{"formula": "monoclinic hafnia", "sg": "No. 14", "case": "silicon at the hafnium position (SiHf), total spin moment of 1 μB in the -1 charge state and 0 μB in the -2 charge state", "xc": "r2SCAN", "remark": "such energies were too low in their lab check", "vertical absorption energy for exciting an electron from the defect at charge -2 to the conduction band [eV]": 1.38}